Calculated properties

We ran SevenNet-l3i5 (machine-learned potential) on tetragonal FePt4Zn3 (space group I4/mmm) and found that its formation energy is -0.44 eV per atom.